Simulation summary

Task: estimate the optB88-vdW result for orthorhombic Mo2 Nb1 Se8 W1 in Pmm2 (+1.6% biaxial strain in the (010) plane, other dimensions held) (remark: doubtful).
Answer: density of states within about 0.4 eV of the Fermi level 0.259 states/eV per atom

Task: estimate the PBEsol result for tetragonal Cu3 P1 Te4 in I-42m (+2% biaxial strain in the (100) plane).
Answer: theoretical band gap 0.0 eV

Task: estimate the CHGNet 0.3.0 (machine-learned potential) result for tetragonal Hf1 O8 Ti2 W1 in P-4m2 (remark: without LO-TO splitting).
Answer: highest zone-center phonon frequency 527 cm-1

Task: estimate the MACE-MPA-0 (machine-learned potential) result for monoclinic Au1 Br2 Cl1 Cs1 in Cm.
Answer: volume 36 Å³/atom